Calculations on SrLaNi₂Sb₂ (P3̄m1) with HSE06 yield a single-crystal elastic constant C33 of 97.62 GPa, a single-crystal elastic constant C44 of 36.11 GPa, a νH of 0.310, a longitudinal wave speed cL in a polycrystal of 4.114 km s⁻¹, a vt (polycrystal) of 2.160 km s⁻¹ and a Debye temperature from elastic wave velocities of 247.8 K.
Calculations on WV₂SiC₄ (P3m1) with HSE06 yield a single-crystal elastic constant C33 of 394.4 GPa, a single-crystal elastic constant C44 of 67.36 GPa, a νH of 0.344, a longitudinal wave speed cL in a polycrystal of 7.217 km s⁻¹, a vt (polycrystal) of 3.521 km s⁻¹ and a Debye temperature from elastic wave velocities of 525.7 K.
Calculations on ScSnIO₆ (P312) with PBEsol yield a single-crystal elastic constant C33 of 92.15 GPa, a single-crystal elastic constant C44 of 33.27 GPa, a νH of 0.337, a longitudinal wave speed cL in a polycrystal of 5.125 km s⁻¹, a vt (polycrystal) of 2.543 km s⁻¹ and a Debye temperature from elastic wave velocities of 352.0 K.
Calculations on Sr₂Ag₈ZnHg (P6̄m2) with PBEsol yield a single-crystal elastic constant C33 of 130.8 GPa, a single-crystal elastic constant C44 of 26.93 GPa, a highest Γ-point phonon frequency of the simulation cell of 216.5 1/cm, an energy relative to the composition-weighted average of SrAg₄Zn and SrAg₄Hg in their P6̄m2 forms of 1.282 meV atom⁻¹, a νH of 0.332 and a longitudinal wave speed cL in a polycrystal of 3.616 km s⁻¹.
Calculations on RePt₈ (I4/mmm) with PBEsol yield a single-crystal elastic constant C33 of 400.1 GPa, a single-crystal elastic constant C44 of 117.2 GPa, a νH of 0.357, a longitudinal wave speed cL in a polycrystal of 4.432 km s⁻¹, a vt (polycrystal) of 2.090 km s⁻¹ and a Debye temperature from elastic wave velocities of 284.2 K.
With PBEsol, we obtain for Li₄OBrI (I4mm) a single-crystal elastic constant C33 of 30.73 GPa, a single-crystal elastic constant C44 of 16.53 GPa, a νH of 0.226, a longitudinal wave speed cL in a polycrystal of 3.836 km s⁻¹, a vt (polycrystal) of 2.282 km s⁻¹ and a Debye temperature from elastic wave velocities of 295.8 K.
With PBEsol, we obtain for CdSnPAs (R3m) a single-crystal elastic constant C33 of 92.53 GPa, a single-crystal elastic constant C44 of 17.84 GPa, a νH of 0.327, a longitudinal wave speed cL in a polycrystal of 4.025 km s⁻¹, a vt (polycrystal) of 2.040 km s⁻¹ and a Debye temperature from elastic wave velocities of 227.8 K.
Calculations on SrLaPd₂P₂ (P3̄m1) with PBEsol yield a single-crystal elastic constant C33 of 126.4 GPa, a single-crystal elastic constant C44 of 38.49 GPa, a νH of 0.304, a longitudinal wave speed cL in a polycrystal of 4.779 km s⁻¹, a vt (polycrystal) of 2.537 km s⁻¹ and a Debye temperature from elastic wave velocities of 306.3 K.
Calculations on TaAuAl (P63/mmc) with PBEsol yield a single-crystal elastic constant C33 of 276.4 GPa, a single-crystal elastic constant C44 of 82.57 GPa, a νH of 0.317, a longitudinal wave speed cL in a polycrystal of 4.565 km s⁻¹, a vt (polycrystal) of 2.365 km s⁻¹ and a Debye temperature from elastic wave velocities of 310.7 K.
Calculations on Ti₃S₂Te₄ (P3m1) with rVV10 yield a single-crystal elastic constant C33 of 40.74 GPa, a single-crystal elastic constant C44 of 10.87 GPa and a νH of 0.266.
Calculations on Ti₄Ir (I4/m) with PBEsol yield a single-crystal elastic constant C33 of 235.1 GPa, a single-crystal elastic constant C44 of 80.22 GPa, a νH of 0.303, a longitudinal wave speed cL in a polycrystal of 5.455 km s⁻¹, a vt (polycrystal) of 2.900 km s⁻¹ and a Debye temperature from elastic wave velocities of 386.7 K.
With HSE06, we obtain for LaZnSi (I4₁md) a single-crystal elastic constant C33 of 182.0 GPa, a single-crystal elastic constant C44 of 64.73 GPa, a νH of 0.188, a longitudinal wave speed cL in a polycrystal of 5.335 km s⁻¹, a vt (polycrystal) of 3.306 km s⁻¹ and a Debye temperature from elastic wave velocities of 383.9 K.